Calculated properties

PET-OMat-S (machine-learned potential) gives Cs2MoF5 (P4/mmm) a Voigt–Reuss–Hill shear modulus of 9.96 GPa, a Hill Young's modulus EH of 25.53 GPa, an isotropic Poisson ratio (VRH) of 0.282, a polycrystalline P-wave velocity of 2.919 km s⁻¹, a S-wave velocity of the polycrystalline material of 1.609 km s⁻¹ and a θD from elastic constants of 183.4 K.